## LaInO3 in P21/m, (010) surface, 6.1 Å film
HISS+SOC results
electron affinity: 1.93 eV

## Pb4GeSe5 in I4, (100) surface, 9.5 Å film
HSEsol results
electron affinity: 3.38 eV